First-principles data

Crystal, Symmetry, Case, Theory, Remark, Highest phonon wavenumber at q = 0 (without LO–TO splitting) [1/cm]
ZrMo3CN3, P3m1, -, GGA-PBEsol, without LO-TO splitting, 675
rhombohedral ordered Hg0.8Zn0.2S0.6Se0.4, No. 160, -, r2SCAN meta-GGA, without LO-TO splitting, 311
tetragonal ordered Mg0.6Zn0.4Se, No. 119, -, r2SCAN meta-GGA, without LO-TO splitting, 345
CuAgHgSnSe2Te2, C2, +1.6% biaxial strain in the (010) plane, r2SCAN meta-GGA, without LO-TO splitting, 200
monoclinic P2Se, No. 11, +0.75% biaxial strain in the (001) plane, rVV10, without LO-TO splitting, 434
Zn4S3Se, P-4m2, at 4 GPa, Stillinger-Weber (force field), without LO-TO splitting, 481
Zr2CuB2, Cmmm, -, PET-OMAD-S (machine-learned potential), without LO-TO splitting, 804
tetragonal ordered In0.25Ga0.25Al0.5N, No. 121, -1.2% biaxial strain in the (001) plane, PET-OMat-S (machine-learned potential), without LO-TO splitting, 659
trigonal CsKNaSb, No. 164, "-4.5% uniaxial strain along [11-20], other dimensions held", HSE06 hybrid DFT, without LO-TO splitting, 169
trirutile MgTa2O6, -, -1.5% biaxial strain in the (001) plane, r2SCAN meta-GGA, without LO-TO splitting, 913
tetragonal RbAgBr2, No. 129, -, r2SCAN meta-GGA, without LO-TO splitting, 164
tetragonal Rb2HgF5, No. 123, -, DFT-LDA, without LO-TO splitting, 529
monoclinic ordered CdGeAs0.5P1.5, No. 5, -1% uniaxial strain along [100], HSE06 hybrid DFT, without LO-TO splitting, 389
cubic Be4Te3O, No. 215, -, SevenNet-0 (machine-learned potential), without LO-TO splitting, 686
tetragonal B2PAs, No. 115, -, SOGGA11, without LO-TO splitting, 751
orthorhombic YWO4, No. 65, -1% biaxial strain in the (001) plane, GGA-PBEsol, without LO-TO splitting, 815